Simulation summary

compound  symmetry  system  method  remark  result
dissociation of RuH(PF₃)₄⁺ into RuH(PF₃)₃ and PF₃⁺ in the gas phase  -  -  ωB97M-V//ωB97X-D3(BJ)  not checked against measurements  energy change on dissociation at 0 K 5.91 eV
amorphous In-Ga-Zn oxide (In:Ga:Zn = 1:4:1)  -  O atom (bonded to 2 In, 1 Ga and 1 Zn; 3.58 Å from the defect) at an O vacancy holding one H (charge +1; as H on metal; the missing O was bonded to 1 In and 2 Ga; nearest metals Ga at 1.7 Å, Ga at 1.9 Å, In at 2.2 Å, Ga at 3.4 Å and In at 3.4 Å)  r²SCAN  such values missed their lab check; a learned potential made the glass  nuclear quadrupole coupling constant C_Q of ¹⁷O -3.61 MHz; electric-field-gradient (EFG) asymmetry η 0.70
isolated neutral K–Rh diatomic system  -  lowest electronic state obtained, classical binary collision, repulsive part of the potential only, energy in the centre-of-mass frame  scalar-relativistic r²SCAN  not checked against measurements  transport cross-section σ_tr at E = 100 eV 3.80 Å²; transport cross-section σ_tr at E = 300 eV 2.39 Å²; transport cross-section σ_tr at E = 1000 eV 1.31 Å²; transport cross-section σ_tr at E = 3000 eV 0.647 Å²
[Ir(NH₃)(H₂O)₅]³⁺ dissolved in water  -  oct., spin mult. 1  ωB97M-V/SMD//B3LYP-D4 with no outer waters  -  Wiberg bond order between iridium and the ammonia nitrogen 0.55; lowest Ir–O(H2O) WBI 0.31; largest Ir–water Wiberg bond order 0.39
Li₂PtGa  F-43m, cubic  J ⟂ [10-1] within the (111) surface plane, single crystal, Fuchs-Sondheimer-type diffuse surfaces with p = 0  r²SCAN + a Boltzmann size-effect model  not checked against measurements; its bulk resistivity comes from a calculation that missed its lab check  film resistivity ρ at t = 5 nm, T = 295 K 16.0 uOhm cm; film resistivity ρ at t = 10 nm, T = 295 K 12.3 uOhm cm; film resistivity ρ at t = 20 nm, T = 295 K 10.4 uOhm cm
a-SiO₂ with a surface OH coverage of 4.1 per nm²  -  bis(ethylcyclopentadienyl)ruthenium adsorbed on a full inhibitor layer of 1,3-diisopropylimidazol-2-ylidene (bound by IiPr + H* → C9H17N2*; 0.7 per nm²), lateral cell area: 1.45 nm²  r²SCAN+rVV10  not checked against measurements; one patch of a glass that a learned potential made; the slab has a lower form  adsorption energy for molecular (undissociated) adsorption, negative if favorable -0.92 eV
Si(100)(2×1)-F, one F atop each dimer atom  -  etch step (*Ge)(*Si)(*SiF)SiF + HF(g) → (*Ge)(*Si)SiF2 + *SiHF (HF breaking the Si-Si dimer bond; Ge in place of one of the site's Si neighbours), lateral cell area of 1.18 nm²  transition-state theory on rev-vdW-DF2//r²SCAN+rVV10  r2SCAN+rVV10 missed its lab check on barriers  log10 of the reaction rate per free site (s⁻¹) from the gas at 1 Torr and 25 °C -15.5; log10 of the reaction rate per free site (s⁻¹) from the gas at 1 Torr and 250 °C -7.5; log10 of the reaction rate per free site (s⁻¹) from the gas at 1 Torr and 600 °C -3.1; log10 of the kinetic constant in s⁻¹ for the adsorbed molecule passing over the barrier at 25 °C -11.0; log10 of the kinetic constant in s⁻¹ for the adsorbed molecule passing over the barrier at 250 °C -0.9; log10 of the kinetic constant in s⁻¹ for the adsorbed molecule passing over the barrier at 600 °C 4.4
dissociation of (CH₃)₃CN* into CH₃C(CH₂)(CH₃)N* and H* on N-terminated ε-TaN(10-11)  -  -  RPBE//rev-vdW-DF2  not checked against measurements  reaction energy for separately adsorbed reactants and products -0.33 eV
InAs(110) surface without adsorbates  -  reaction SiMe3(NMe2) → SiMe3* + NMe2* (dissociative adsorption), 1.57 nm² slab cell  HSE06-D3(BJ)//r²SCAN+rVV10  not checked against measurements  E_ads before reaction (negative = bound) -1.23 eV; reaction energy from separated reactants to product -0.59 eV
lone Ga adatom on a suspended h-BN sheet, one layer thick, with a tetravacancy of one N and its three neighbours, its 6 edge atoms each saturated with one H  -  -  rev-vdW-DF2 on r²SCAN+rVV10 geometries  not checked against measurements  cross-layer diffusion barrier starting at the landing site 1.07 eV
MoI₄(ads) → MoI₃(ads) + I(ads) on Si-terminated Mo₃Si(110)  -  -  optB88-vdW//rev-vdW-DF2  this method puts whole depositions too far uphill  reaction energy for separately adsorbed reactants and products -0.81 eV
Zn(C₅H₁₄N₂)Cl₂ in the solid state (where C₅H₁₄N₂ has the SMILES string CN(C)CCCN)  -  molecular crystal, space group P21/c, Z = 8 in the primitive cell  rev-vdW-DF2  this method missed its lab check on differences between like compounds; this functional's sublimation energies depend on the pseudopotentials  sublimation energy excluding zero-point and thermal contributions 150.5 kJ/mol; subl. enthalpy (298 K, ΔE_static − 2RT approximation) 145.6 kJ/mol; negative of the intermolecular contribution to the lattice energy (−U_inter) 170.3 kJ/mol; conformational energy change from the in-crystal to the relaxed gas-phase geometry -19.8 kJ/mol
beta-SiC  -  V_C–N_C pair, lowest-energy structure taken separately for each charge  HSE06  not checked against measurements  hydrostatic strain-induced shift in formation energy for charge state q = 0 at ΔV/V = -1.5% -69 meV; hydrostatic strain-induced shift in formation energy for charge state q = 0 at ΔV/V = +1.5% 56 meV; formation energy at -1% strain under [110] uniaxial stress relative to the unstrained crystal, charge state 0, energetically most favourable orientation -189 meV; formation energy at +1% strain under [110] uniaxial stress relative to the unstrained crystal, charge state 0, energetically most favourable orientation -110 meV
interstitial O in amorphous In-Ga-Zn oxide (In:Ga:Zn = 1:2:1)  -  at a site where it rests at charge 0 as a peroxide ion, with O bonded to Ga at 1.91 Å, Zn at 1.94 Å, and O bonded to Ga at 1.87 Å  HSE06 (relaxed in HSE06)  a learned potential made the glass; not checked against measurements, and a related check on crystals missed; the RPA puts such levels lower in energy; one site in one model  (0/2-) thermodynamic transition level below the conduction band edge 1.16 eV
initially bare Cu(111), after adsorbing 18.2 O per nm²  -  removal of one surface atom as CuO(g), 0.66 nm² cell  RPBE//r²SCAN+rVV10  not checked against measurements; a rebuilt layer, which a real surface needn't reach; an upper bound; its electronic state is in doubt; r2SCAN+rVV10's magnetism here may be an artefact  removal energy at the easiest site found, with any ligands taken from the surface 3.84 eV
the gas-phase ion-pair formation e⁻ + SiFBr → SiF⁺ + Br⁻ + e⁻  -  -  CCSD(T)//ωB97X-D3(BJ)  not checked against measurements  thermochemical onset at 0 K 7.97 eV
V_O with 2 added F near the a-HfO₂/a-InGa₃Zn₂O₈ interface  -  depth in a-HfO₂ = 5.8 Å, relative to interface 1  r²SCAN  one site in one model; shallow levels aren't counted  charge state stable throughout the band gap of amorphous InGa₃Zn₂O₈ 0.00 e
amorphous InGaZnO4 (cooled at 3 K/ps)  -  O atom (neighbours Ga at 1.82 Å (which has 4 O), Zn at 1.89 Å (3 O), In at 2.23 Å (6 O); 2.67 Å from the defect) at an O vacancy (charge 0; the missing O was bonded to 1 Ga and 2 Zn; nearest metals Zn at 1.5 Å, Ga at 1.7 Å, Zn at 1.9 Å, Zn at 3.2 Å and Zn at 3.5 Å)  r²SCAN with half a core hole  such values missed their lab check; a learned potential made the glass  chemical shift of the O K absorption edge onset vs. the same atom with the defect absent -0.34 eV; defect-induced shift of the same atom's O K-edge absorption centroid -0.12 eV
M-phase (P21/c) Hf₀.₅Zr₀.₅O₂ (-111) film with 2 layers of metal ions and vacuum on both sides  -  interleaved Hf and Zr planes, each face modified by 4 replacement(s) of one O with 2 F per 44 Å² cell  one-shot HSE06 on r²SCAN+rVV10 orbitals and geometries  this method missed its lab check; it may have no barrier to the lower form; only metastable; the k-mesh can miss a band edge  ionisation energy from the bulk band edge (face with the higher vacuum level) 10.95 eV; bulk-referenced ionization potential on the side with the lower vacuum level 10.41 eV
Al(N(CH₃)₂)2Cl surface species on the (Al,Co)-terminated CoAl(110) facet  -  -  r²SCAN+rVV10//rev-vdW-DF2  the same calculation in rev-vdW-DF2 missed its lab check on binding energies; the slab's lower magnetic state isn't used  adsorption Gibbs free energy ΔG_ads(T, p) at T = 200 °C and p = 10 Pa, harmonic approximation -1.14 eV; adsorption Gibbs free energy ΔG_ads(T, p) at T = 300 °C and p = 10 Pa, harmonic approximation -0.82 eV; adsorption Gibbs free energy ΔG_ads(T, p) at T = 400 °C and p = 10 Pa, harmonic approximation -0.51 eV
homolytic cleavage of the Ni–H bond in gaseous NiH  -  -  r²SCAN-D4//ωB97X-D3(BJ)  not checked against measurements; the double hybrid and the other functionals disagree; an electronic state is unsure  bond dissociation energy at 0 K 2.80 eV
bare monoclinic HfO2(-111)  -  F atom (in F5Mo; bonded to Mo; one of 3 alike) of reacted MoF6 (split into F5Mo (on Hf and O) and F (on Hf)), coverage 0.76 per nm²  r²SCAN ΔSCF on r²SCAN+rVV10 geometries  its lab check passed, but had no case like this; other products may be lower; less sure, as electrons probably drifted into a level that the hole pulls down  F 1s XPS peak position on a binding-energy scale zeroed at the adsorbate-free surface's vacuum level and calibrated with one measured line 690.33 eV
dissociation of an isolated Sn(SiCl₃)Cl₃ molecule into Sn(SiCl₃)Cl₂ and Cl⁻ upon capture of a free electron  -  -  ωB97M-V//ωB97X-D3(BJ)  not checked against measurements  thermochemical onset at 0 K 0.05 eV
aqueous half-reaction [CrO2F2(OH)]⁻ + H2O + 3 H⁺ + 3 e⁻ ⇌ [CrF2(OH)2(H2O)2]⁻  -  -  ωB97M-V/SMD//B3LYP-D4 with no outer waters  this method missed its lab check; the method's mean absolute error on like measurements is 0.49 V  standard electrode potential relative to the standard hydrogen electrode (SHE) 1.60 V